Al2PAs [P3m1], (11-20) surface, 6.0 Å film / HSEsol / calculated band-gap energy: 1.7 eV
CdSSe2Zn2 [P1] / Stillinger-Weber (force field) / average volume per atom: 23 Å3/atom
ordered SrCaSi0.5Ge0.5 (100) [Pmn21], 9.8 Å film / HSE06@PBE / electron affinity: 2.5 eV
ordered Hg0.5Zn0.5S0.5Se0.5 (11-20) [P3m1], 8.1 Å film / rSCAN (remark: doubtful: it includes the strain energy of another functional's geometry) / surface energy: 0.2 J m-2